Simulation summary

LDA gives a tellurium-on-arsenic substitution (site 1 of 4) in orthorhombic ordered GaAs<sub>0.625</sub>Sb<sub>0.375</sub> (Pmm2) (1 of 10 replaced) (remark: doubtful: it includes the strain energy of another functional's geometry) a substitution energy of 0.54 eV. revPBE0 gives an aluminum-on-boron substitution in cubic LiBC<sub>4</sub>N<sub>4</sub> (P-43m) (1 of 4 replaced) a calculated widest gap near the Fermi level of 8.587 eV and a calculated gap between filled and empty levels of 8.587 eV. r2SCAN gives the (110) surface plane of cubic BAs (F-43m) (16.9 Å thick) a mean distance to the nearest neighbour of 2.053 Å, a distance between the film's outermost nuclei of 15.58 Å and a shortest distance between two atoms of 2.000 Å. r2SCAN gives the (010) surface plane of triclinic Ag<sub>5</sub>In<sub>2</sub>Sn<sub>2</sub> (P-1) (20.3 Å thick) a density of states within about 0.2 eV of the Fermi level of 0.326 states/eV per atom. CAM-B3LYP predicts that a neutral tellurium self-interstitial in trigonal ordered Mg<sub>0.25</sub>Cd<sub>0.75</sub>Se<sub>0.5</sub>Te<sub>0.5</sub> (P3m1) (48-atom supercell) has a calculated widest gap near the Fermi level of 3.611 eV and a calculated gap between filled and empty levels of 3.611 eV. HSE06 predicts that the (100) surface of K2TlBr3 (Immm) (9.3 Å film) has a calculated smallest direct gap of 4.399 eV. r²SCAN+rVV10 gives rhombohedral CoPt<sub>2</sub>Cu (R3m) a density of states within about 0.2 eV of the Fermi level of 0.639 states/eV per atom, a mean Fermi velocity of 5.025 10⁵ m/s, a spin polarisation near the Fermi level of -39.48 % and a largest spin moment on one atom of 2.143 μB. PBEsol gives the (11-20) surface of ScInSe2 (R-3m) (7.7 Å film) an electron affinity of 3.61 eV.